DFT results

| formula | symmetry | system | functional | remark | result |
|---|---|---|---|---|---|
| barium rhodium silicide BaRh₆Si₄ | P6̄m2, No. 187 | Sn_Si (9-fold site), dopant: Sn, 12.5% | HSE06 hybrid DFT | - | density of electronic states g(E) within roughly 0.4 eV on either side of the Fermi level 0.232 states/eV per atom |
| Cu3BiS4 | Pmn21 | - | HSE06 hybrid DFT | - | density of electronic states g(E) within roughly 0.4 eV on either side of the Fermi level 0.485 states/eV per atom |
| titanium cobalt germanide Ti₄Co₇Ge₆ | Im3̄m, No. 229 | Sb_Co (6-fold site), site fraction 1/14 | TM | - | density of electronic states g(E) within roughly 0.4 eV on either side of the Fermi level 0.957 states/eV per atom; near-E_F spin polarization 9.82 %; M_tot per cell 5.958 μB; maximum local spin moment 0.406 μB |
| copper gallium germanide CuGaGe | F4̄3m, No. 216 | - | r2SCAN meta-GGA | doubtful | density of electronic states g(E) within roughly 0.4 eV on either side of the Fermi level 0.315 states/eV per atom |
| Ag3Cu3Al | R3m | Pd substituting for Ag (site 3 of 3), 1 in 12 | BEEF-vdW | - | density of electronic states g(E) within roughly 0.4 eV on either side of the Fermi level 0.280 states/eV per atom |
| ordered W₁.₅Mo₁.₅CrN₄ | P3m1, No. 156 | C_N (site 8 of 8), dopant: C, 12.5% | DFT (PBEsol) | - | density of electronic states g(E) within roughly 0.4 eV on either side of the Fermi level 0.461 states/eV per atom |
| ordered LaIr₂Ge₁.₅Si₀.₅ | C222, No. 21 | Zn_Ge (4-fold site), site fraction 1/9 | vdW-DF-cx | - | density of electronic states g(E) within roughly 0.4 eV on either side of the Fermi level 0.551 states/eV per atom |
| palladium germanide Pd₇Ge | Fm3̄m, No. 225 | Sn_Ge, site fraction 1/4 | r2SCAN meta-GGA | - | density of electronic states g(E) within roughly 0.4 eV on either side of the Fermi level 1.089 states/eV per atom |
| scandium palladium sulfide ScPd₅S | P4/mmm, No. 123 | V_S×, 28-site supercell | HSE12 | - | density of electronic states g(E) within roughly 0.4 eV on either side of the Fermi level 0.251 states/eV per atom |
| strontium copper oxide SrCu₂O₃ | Cmmm, No. 65 | C_O (6-fold site), dopant: C, 5.56% | r2SCAN meta-GGA | - | density of electronic states g(E) within roughly 0.4 eV on either side of the Fermi level 0.380 states/eV per atom |
| Pt5SnP | P4/mmm | Ni substituting for Pt (11-fold site), 1 in 20 | r²SCAN+rVV10 | - | density of electronic states g(E) within roughly 0.4 eV on either side of the Fermi level 0.356 states/eV per atom |
| Ca2RuPt3Si4 | P-4m2 | neutral Pt-on-Si antisite (site 2 of 3), 30-atom cell | r2SCAN meta-GGA | - | density of electronic states g(E) within roughly 0.4 eV on either side of the Fermi level 0.374 states/eV per atom |
| barium palladium silver antimonide Ba₂PdAg₃Sb₄ | P4̄m2, No. 115 | Hᵢ×, 30-site supercell | r²SCAN+SOC | doubtful | density of electronic states g(E) within roughly 0.4 eV on either side of the Fermi level 0.352 states/eV per atom |
| In₁₂C₂PN₃ | P1, No. 1 | - | DFT (PBEsol) | - | density of electronic states g(E) within roughly 0.4 eV on either side of the Fermi level 0.239 states/eV per atom; alloy formation enthalpy from the C2/m parent compounds In₆CN₂ and In₆CP₂ 19.99 meV per atom |
| MgScNb2N4 | P2/m | O substituting for N (next to 2 Mg, 3 Nb and 1 Sc), 1 in 16 | r²SCAN+D3(BJ) | doubtful: the cells may differ in a second way, such as a distortion that only some of them made, so their differences needn't come from the stated change | density of electronic states g(E) within roughly 0.4 eV on either side of the Fermi level 0.210 states/eV per atom |
| intermetallic AuIn₂ | Fm3̄m, No. 225 | Sr_In, site fraction 1/16 | DFT (PBEsol) | - | density of electronic states g(E) within roughly 0.4 eV on either side of the Fermi level 0.342 states/eV per atom |